Computed values

compound & space group & system & functional & remark & effective defect formation energy in the stoichiometric compound at low temperature [eV] \\
\hline
RuAl & Pm-3m & one added atom of aluminum, in a Ru site, the original Ru pushed off it & RPBE + dilute-defect thermodynamics & not checked against measurements; may not be converged with the cell's size; may depend on the cell's size & 5.21 \\